Calculated properties

Zr<sub>2</sub>SrBaO<sub>6</sub> (space group Amm2), +1.5% biaxial strain in the (001) plane by DFT (r2SCAN) -> computed band gap 3.6 eV